Simulation summary

N12-SX run on InAlAsSb (110) (space group Pmn21), 15.0 Å slab finished: VBM depth below vacuum = 5.1 eV
r2SCAN run on Mg3Pt2PdGa3 (space group P-62m) finished: density of states within about 0.2 eV of the Fermi energy = 0.358 states/eV per atom
LDA run on CaNiPN (100) (space group P4/nmm), 10.9 Å slab finished: vacuum work function = 3.5 eV
HSE06 run on BeHg3S4 (space group P1) finished: computed largest gap near E_F = 1.144 eV, computed energy of the lowest unoccupied state relative to the highest occupied state = 1.144 eV
r2SCAN run on Ti4Co7Ge6 (space group Im-3m), V substituting for Ge, 1 in 12 finished: energy of substitution = 1.0 eV
HSEsol run on RhPt2Zn (100) (space group I4/mmm), 7.7 Å slab (remark: doubtful) finished: vacuum work function = 5.2 eV
PBEsol run on Ca3Al2Si2 (space group C2/m), aluminum-site zinc (Zn(Al)), 1 out of 10 finished: density of states within about 0.4 eV of the Fermi energy = 0.335 states/eV per atom
SevenNet-0 (machine-learned potential) run on La3RhAl3Sn2 (space group P-62m) finished: bulk modulus K = 62 GPa
r2SCAN+rVV10 run on LiLa2FeO6 (space group R-3), lanthanum-site scandium (Sc(La)), 1 out of 8 (remark: not the ground state) finished: energy of substitution = 1.6 eV
r2SCAN+D3(BJ)-ATM run on KH3Cu2P2O8F2 (space group C2/m), neutral fluorine self-interstitial (F(i)), 36-atom simulation cell, with respect to the elemental phases finished: defect formation energy = -0.6 eV
PBEsol run on BaSr3Ni2H8 (space group Amm2) (remark: doubtful) finished: orientationally averaged effective hole mass (harmonic average) = 0.621 m0
PET-OMat-S (machine-learned potential) run on ScAuAg (space group P4/nmm), (100) surface, 3.5 Å film finished: γ_surf = 1.2 J/m2